Computed values

| Compound | Space group | Case | Theory | Remark | Result | lab value |
|---|---|---|---|---|---|---|
| CuAu-I ordered GaInAs$_2$ | - | In$_\text{Ga}^{0}$, 32-atom cell | LDA | - | theoretical energy gap between occupied and unoccupied states 0.000 eV | - |
| LaPt2Si2 | P4/nmm | - | r2SCAN+rVV10 | - | electronic DOS in a window of about ±0.4 eV centered on the Fermi energy 0.450 states/eV per atom | - |
| PtNiTe2 | R3m | (11-20) surface, 7.8 Å film | GGA-PBE | - | electronic DOS in a window of about ±0.2 eV centered on the Fermi energy 0.647 states/eV per atom | - |
| TaHfSi$_2$ | R$\bar{3}$m | Ta$_\text{Hf}^{0}$, 28-atom cell, from the pure elements | PET-OMAD-S (machine-learned potential) | - | defect formation enthalpy ΔH$_f$ 0.94 eV | - |
| TiHf$_3$C$_4$ | Pm$\bar{3}$m | - | r²SCAN | - | lattice constant a 4.572 Å | - |
| galena (lead sulfide) | Fm$\bar{3}$m | (0 0 1)-oriented surface, 15.0 Å film | GGA-PBEsol | - | ionisation energy 4.48 eV | PbS (Fm-3m): ionisation energy = 5 eV (photoemission threshold) |
| Pd$_2$GeSi (1 0 0) | Pmn2$_1$ | 3.5 Å film | GGA-PBEsol | doubtful: it includes the strain energy of another functional's geometry | surface energy 1.37 J m-2 | - |
| Fe$_4$Te$_7$S | R3 | - | LDA | doubtful: it includes the strain energy of another functional's geometry | enthalpy of formation -0.14 eV per atom | - |